baddeleyite-type hafnium oxide, fluorine incorporated on the oxygen sublattice neighboring indium incorporated on the hafnium sublattice, charge -1, spin 1/2, on the O site with 3 Hf at a mean 2.08 Å, about C1 symmetry, nucleus: O with 2 Hf at 1.97 to 2.06 Å and 1 In at 2.16 Å, 2.16 Å from the atom with the most spin
functional: PBEsol on HSE06 geometries
remark: this charge is never the stable one
isotropic ¹⁷O hyperfine coupling a: -72.5 MHz
axial ¹⁷O hyperfine coupling b (A∥ = a + 2b): -5.83 MHz
quadrupole coupling eQVzz/h of ¹⁷O: -1.67 MHz
net spin on the atom (in its Voronoi cell): 0.051 electrons

beta-gallium oxide, tin incorporated on the gallium sublattice neighboring a gallium vacancy, charge 0, spin 1, on the Ga site with 4 O at a mean 1.84 Å and the Ga site with 4 O at a mean 1.84 Å, about C2h symmetry, nucleus: O with 4 Ga at 1.88 to 2.10 Å, 2.77 Å from the atom with the most spin, mean of 4 alike
functional: HSE06 hybrid DFT
isotropic ¹⁷O hyperfine coupling a: -1.87 MHz
axial ¹⁷O hyperfine coupling b (A∥ = a + 2b): -2.21 MHz
quadrupole coupling eQVzz/h of ¹⁷O: -2.30 MHz
field-gradient asymmetry η: 0.39
net spin on the atom (in its Voronoi cell): 0.022 electrons
net s spin on the atom (in its PAW sphere): 0.001 electrons